Simulation summary

Crystal, Case, Theory, Remark, Result
O at an interstitial site in amorphous In-Ga-Zn oxide (In:Ga:Zn = 1:3:6 at. ratio), "where at net charge 0 the defect is a peroxide dumbbell, its two O ends bound to Zn at 1.96/1.98 Å and 2.01/2.07 Å respectively", HISS, "a learned potential made the glass; not checked against measurements, and a related check on crystals missed; one site in one model; includes a lasting rearrangement of the glass", E_c − ε(2-/0) 1.57 eV; ε(2-/0) − E_v 2.05 eV
In2O3 with an amorphous structure, "O atom (of a hydroxyl; neighbours In at 2.31 Å (which has 6 O), In at 2.32 Å (6 O), In at 2.49 Å (6 O); H at 0.970 Å; 0.97 Å from the defect) at interstitial H (charge -1; as a hydroxyl; nearest metals In at 2.6 Å, In at 2.7 Å, In at 2.7 Å, In at 2.8 Å and In at 2.9 Å)", r2SCAN, "such values missed their lab check; a learned potential made the glass; it may ionize in a larger cell; metals trap two of the electrons, and in HSE06 such forms are almost never as stable as charge +1", ¹⁷O NMR quadrupolar coupling parameter C_Q -6.15 MHz; quadrupole asymmetry parameter η 0.05
adsorbate-free Cu(111), "C atom (bonded to O and Ru) of intact adsorbed tricarbonyl(1,3-cyclohexadiene)ruthenium, adsorbate coverage of 1.14 per nm²", PBEsol ΔSCF on r2SCAN+rVV10 geometries, "its lab check passed, but had no case like this; at best metastable, as a reacted form is lower", "C 1s core-level binding energy (CLBE, Fermi-level reference, aligned to one measured peak) 286.68 eV"
Na_i in a-SiOCN:H (11% H), "in charge state +1, E_F = (E_VBM + E_CBM)/2, averaged over the most favourable site per cell", PBEsol on r2SCAN geometries, not checked against measurements; the glass is a bond-switching model; the glass settled further in some cells, formation energy in the Na-rich limit (bulk Na reference) -1.27 eV; solution energy (atomic Na reference) -2.42 eV